{"compound": "Cr2NbWN4", "space_group": "P3m1", "system": "(0001)-plane biaxial strain: +1.6%, cell clamped out of plane", "method": "r2SCAN meta-GGA", "computed energy band gap [eV]": 0.00}
{"compound": "Hg2MgSSe2", "space_group": "P-3m1", "method": "r2SCAN meta-GGA", "computed energy band gap [eV]": 0.00}
{"compound": "CClN", "space_group": "I4mm", "system": "pressure: 3 GPa", "method": "DFT-LDA", "electron effective mass m* [m_0]": 1.16}
{"compound": "ε-FeSi", "space_group": "P213", "system": "-1.5% uniaxial strain along [110]", "method": "HSE06 hybrid DFT", "V/N [Å³ per atom]": 10.4}
{"compound": "Ir2Bi5O12", "space_group": "C2/m", "system": "shear strain of +0.75% between the [001] and [010] directions", "method": "r2SCAN meta-GGA", "average distance from each atom to its closest neighbor [Å]": 2.171, "shortest O–neighbor distance in the first coordination shell [Å]": 1.978, "first-shell O bond distance (max.) [Å]": 2.459}
{"compound": "CoPd4NiSn2", "space_group": "Amm2", "method": "r2SCAN meta-GGA", "density of states within about 0.2 eV of the Fermi energy [states/eV per atom]": 0.469, "spin polarization around the Fermi energy [%]": -12.66, "largest local magnetic moment (spin contribution) [Bohr magnetons]": 1.826}
{"compound": "BaSrSbBr", "space_group": "R3m", "system": "with the lattice vectors of BaSrSbI", "method": "GGA-PBEsol", "Hill shear modulus [GPa]": 6.77, "Hill-averaged Young's modulus [GPa]": 17.85, "elastic stiffness constant C11 [GPa]": 33.65, "elastic stiffness constant C12 [GPa]": 14.07, "elastic stiffness constant C13 [GPa]": 8.27}
{"compound": "HfSnPt2Se8", "space_group": "P2/m", "system": "(001) in-plane biaxial strain of +0.75%", "method": "r2SCAN+rVV10", "strain energy E_s [meV atom⁻¹]": 1.095, "average in-plane stress (tensile positive) [GPa]": 1.016}